crystal, system, functional, magnetic moment from the spin density inside the Mo's atomic spheres at a simulation time of 162.98 fs [μ_B], magnetic moment from the spin density inside the Mo's atomic spheres at a simulation time of 209.69 fs [μ_B], magnetic moment from the spin density inside the Mo's atomic spheres at a simulation time of 260.65 fs [μ_B]
"initially bare Mo(100), then modified (added S: 2.5 per nm²)", "recoil ejection of Mo from the surface, kick along the outward normal to the Mo atom, which has 9 Mo-Mo and 1 Mo-S bonds to the surface and lies 0.98 Å below the highest atom, 0.79 nm² cell at 0 K, one trajectory after a recoil of 7.046 eV", r²SCAN molecular dynamics, 4.51, 4.54, 4.56